## ScSbSe3 (space group R3m)
PET-OMAD-S+D3(BJ) (machine-learned potential) results
ΔH_f: -0.95 eV per atom

## As2SO (space group P-1)
r²SCAN+D3(BJ) results
ΔH_f: -0.40 eV per atom

## CsRbLi2Mo2O8 (space group P3)
LDA results
remark: doubtful: it includes the strain energy of another functional's geometry
ΔH_f: -2.41 eV per atom

## Hf3PtCu2Zn3 (space group P-62m)
r²SCAN+SOC results
remark: doubtful: it includes the strain energy of another functional's geometry
ΔH_f: -0.42 eV per atom

## Ba4AuPTeS (space group Pm)
PET-OMAD-S (machine-learned potential) results
ΔH_f: -1.31 eV per atom

## MgHf3Pt2 (space group Pmc21)
OFR2 results
remark: doubtful: it includes the strain energy of another functional's geometry
ΔH_f: -0.77 eV per atom

## aluminum tantalate (AlTaO4) (space group P2/c)
MACE-MPA-0 (machine-learned potential) results
ΔH_f: -3.09 eV per atom

## AlB7N4P4 (space group Cm)
LDA results
remark: doubtful: it includes the strain energy of another functional's geometry
ΔH_f: -0.49 eV per atom

## Ti2WAl9 (space group Fmmm)
PET-OMAD-S (machine-learned potential) results
ΔH_f: -0.33 eV per atom

## Nb5C2 (space group C2/c)
r²SCAN+SOC results
remark: doubtful: it includes the strain energy of another functional's geometry
ΔH_f: -0.45 eV per atom

## Sc2ZrIn (space group I4/mmm)
r2SCAN results
ΔH_f: -0.28 eV per atom

## Ga2Al2Te5Se (space group P1)
HSE06 results
ΔH_f: -0.54 eV per atom

## BaYCo4P4 (space group P4/mmm)
PET-OMat-S (machine-learned potential) results
ΔH_f: -0.93 eV per atom

## Ti4ZnGe7 (space group I-4m2)
PET-OMat-S (machine-learned potential) results
ΔH_f: -0.41 eV per atom

## CsAgS3 (space group C2/c)
PBEsol results
ΔH_f: -0.47 eV per atom

## ZrVO4 (space group C2/m)
PBEsol results
ΔH_f: -2.89 eV per atom

## Mg3PdAl3Ge2 (space group P-62m)
WC results
ΔH_f: -0.39 eV per atom

## BaAg2InSn (space group Imm2)
PBEsol results
ΔH_f: -0.37 eV per atom

## Zr4Ti2NbBi (space group Amm2)
HSE06 results
ΔH_f: -0.05 eV per atom

## ScTaCr4 (space group F-43m)
HSE06 results
remark: doubtful: the reference from which the result counts may be unsound
ΔH_f: 0.73 eV per atom

## YPd4Ga8 (space group I4/mmm)
optB86b-vdW results
ΔH_f: -0.55 eV per atom

## Rb3CrH6 (space group Fm-3m)
r2SCAN results
ΔH_f: -0.28 eV per atom

## Mg2In7 (space group P-31m)
PBEsol results
ΔH_f: -0.05 eV per atom

## RbSbTe2 (space group R3m)
r2SCAN results
remark: doubtful: it includes the strain energy of another functional's geometry
ΔH_f: -0.60 eV per atom

## Cd2Hg4Zn6Te9Se3 (space group Fmm2)
N12 results
remark: doubtful: it includes the strain energy of another functional's geometry
ΔH_f: -0.33 eV per atom

## Cs2AgCuBr3Cl3 (space group Fmm2)
SG4 results
ΔH_f: -1.03 eV per atom

## LuSbO4 (space group P4/nbm)
LDA results
remark: doubtful: it includes the strain energy of another functional's geometry
ΔH_f: -2.68 eV per atom

## Zr3TiNi4Ge4 (space group P-43m)
r2SCAN results
ΔH_f: -0.82 eV per atom

## Cu2CdSiSe4 (space group Aem2)
PET-MAD-S 1.6 (machine-learned potential) results
ΔH_f: -0.37 eV per atom

## RuCuAl2 (space group Fm-3m)
r²SCAN+SOC results
remark: doubtful: it includes the strain energy of another functional's geometry
ΔH_f: -0.48 eV per atom

## GaSiO3 (space group P-31m)
LAK results
ΔH_f: -2.49 eV per atom

## Nb2CrMn3Ru6 (space group C2/m)
SevenNet-l3i5 (machine-learned potential) results
ΔH_f: -0.10 eV per atom